Computed values

Ni2PdSc2 [P4/mbm] by r2SCAN -> ρλ product along the least favorable axis 14.6 ×10⁻¹⁶ Ω m²
AlLa2Ni6 [P-3m1] by r2SCAN -> ρλ product along the least favorable axis 24.0 ×10⁻¹⁶ Ω m²
Ti5W [P-62m] by r2SCAN -> ρλ product along the least favorable axis 13.1 ×10⁻¹⁶ Ω m², spin polarization of the current 19 %
Mo2Ni5Pt5 [C2/m] by r2SCAN -> ρλ product along the least favorable axis 21.9 ×10⁻¹⁶ Ω m²
Al3Ti2V2 [Cmmm] by r2SCAN -> ρλ product along the least favorable axis 21.8 ×10⁻¹⁶ Ω m²
Co2PtSc5 [I4/mcm] by r2SCAN -> ρλ product along the least favorable axis 37.0 ×10⁻¹⁶ Ω m², spin polarization of the current -3 %
AuInRh2 [P4/mmm] by r2SCAN -> ρλ product along the least favorable axis 12.9 ×10⁻¹⁶ Ω m², spin polarization of the current -3 %
RhRuV [P3m1] by r2SCAN -> ρλ product along the least favorable axis 24.1 ×10⁻¹⁶ Ω m², spin polarization of the current 10 %
La2PbZn5 [Cmcm] by r2SCAN -> ρλ product along the least favorable axis 51.8 ×10⁻¹⁶ Ω m²
Br3C2La3 [C222_1] by r2SCAN+rVV10 -> ρλ product along the least favorable axis 683 ×10⁻¹⁶ Ω m²
Ag2Pd3Sb2 [R-3m] by r2SCAN -> ρλ product along the least favorable axis 76.9 ×10⁻¹⁶ Ω m²
C2NS3Zr6 [C2/m] by r2SCAN -> ρλ product along the least favorable axis 83.3 ×10⁻¹⁶ Ω m²
B6CrZr2 [P6/mmm] by r2SCAN -> ρλ product along the least favorable axis 27.8 ×10⁻¹⁶ Ω m², spin polarization of the current -5 %
AlCu2Ni [Pmmn] by r2SCAN -> ρλ product along the least favorable axis 9.89 ×10⁻¹⁶ Ω m²
BaSr [Cmmm] by r2SCAN -> ρλ product along the least favorable axis 59.9 ×10⁻¹⁶ Ω m², spin polarization of the current 17 %
CuNbTi2 [P4/mmm] by r2SCAN -> ρλ product along the least favorable axis 13.2 ×10⁻¹⁶ Ω m²
As2Mn [C2/m] by r2SCAN -> ρλ product along the least favorable axis 64.5 ×10⁻¹⁶ Ω m²
CoCuLa4 [P2_1/m] by r2SCAN -> ρλ product along the least favorable axis 27.3 ×10⁻¹⁶ Ω m²
Ca2IrPt3Si4 [P-4m2] by r2SCAN -> ρλ product along the least favorable axis 111 ×10⁻¹⁶ Ω m²
Au5MgTe [P4/mmm] by r2SCAN -> ρλ product along the least favorable axis 13.1 ×10⁻¹⁶ Ω m²
AuBaBi2Pt [P2_1/m] by r2SCAN+rVV10 -> ρλ product along the least favorable axis 48.2 ×10⁻¹⁶ Ω m²
InPr2Pt2 [P4/mbm] by r2SCAN -> ρλ product along the least favorable axis 16.6 ×10⁻¹⁶ Ω m²
SrMgAu [P-62m] by r2SCAN -> ρλ product along the least favorable axis 21.5 ×10⁻¹⁶ Ω m²
Pd5Si [C2/m] by r2SCAN -> ρλ product along the least favorable axis 15.3 ×10⁻¹⁶ Ω m²